Calculated properties

compound	space group	theory	hyperbolic bandwidth [eV]	C*	CIELAB lightness	red–green coordinate a*	b*	minimum plasma energy over polarizations [eV]
CuCo₆Y₁₂	Im-3, No. 204	DFT-r2SCAN	0.00	3	77	0.00	-3	1.47
BiZr₅	R32, No. 155	DFT-r2SCAN	0.00	2	81	0.00	2	2.23